Simulation summary

the gas-phase dissociative electron attachment e⁻ + Ge(O)Me2 → Ge(O)Me⁻ + CH3 was studied in B2GP-PLYP-D3(BJ)//ωB97X-D3(BJ) (remark: not checked against measurements), where its 0 K thermochemical threshold energy equals 0.78 eV. Within ωB97M-V//ωB97X-D3(BJ), the reaction AlCl2(OH2)(g) + e⁻ → AlCl(OH2)⁺(g) + Cl(g) + 2e⁻ (remark: not checked against measurements) is found to have a 0 K thermochemical threshold energy of 11.03 eV. Within ωB97M-V//ωB97X-D3(BJ), the gas-phase dissociative electron attachment e⁻ + IrCp(PMe3) → IrCp⁻ + PMe3 (remark: not checked against measurements) is found to have a 0 K thermochemical threshold energy of 1.77 eV. Within ωB97M-V//ωB97X-D3(BJ), the gas-phase dissociative ionization e⁻ + CHCl=CHCl → CHClCH⁺ (rearranged) + Cl + 2 e⁻ (parent molecule: (Z)-1,2-dichloroethylene) is found to have a 0 K thermochemical threshold energy of 11.92 eV.